Compound  Symmetry  Theory  Result
(0001) ordered Ba₀.₇₅Ca₀.₂₅O surface  R3̄c, no. 167  DFT-r2SCAN  surface energy γ 0.23 J m⁻²
Mg₂CrNb₂O₈  C2/c, no. 15  r2SCANh  calculated smallest valence-to-conduction band separation at the same k-point 1.45 eV; D_calc 4.74 g/cm3; energy above the lowest-energy combination of other phases 71 meV/atom
RaMg₂(AsO₄)₂  R3̄, no. 148  DFT-r2SCAN  ε_elec from r2SCAN 2.96
ScInTe₃  Cmc2₁, no. 36  DD-r2SCANH with spin-orbit coupling  lowest direct band-to-band transition energy minus band gap in DD-r2SCANH 0.11 eV
Na2Bi4O7  C2/c  r2SCAN+rVV10  bulk elastic modulus 23 GPa
(110) Ti₃Si surface  P4₂/n, no. 86  DFT-PBEsol  surface energy γ 2.13 J m⁻²
Li2TiTeO6  Pnn2  an independent-particle absorption spectrum (r2SCAN, shifted to HSE06's gap)  calculated energy of the absorption threshold above the fundamental gap 0.40 eV; birefringence (λ = 589 nm) 0.115; RI at 589 nm 2.02
Sr₂Pd₃Tl₅  Cmc2₁, no. 36  DFT-r2SCAN  magnetic moment 0.00 μ_B/atom